When the point defect Sc_{Zr} in ordered Hf0.5Zr0.5O2 (Pmn21) (on 1 of 4 sublattice sites) is calculated with r2SCANh (remark: doubtful), the net spin moment of the cell is 0.500 μB and the largest spin moment on one atom is 0.083 μB.